r²SCAN run on trigonal Pd2Al3 in #164 (remark: not checked against measurements) finished: E_f(Schottky) per formula unit, defects at infinite separation = 8.07 eV, antisite defect pair formation energy in the dilute limit, without binding energy = 3.02 eV, E_f(V_Pd + Pd_i) at infinite separation = 1.67 eV, E_f(V_Al + Al_i) at infinite separation = 2.60 eV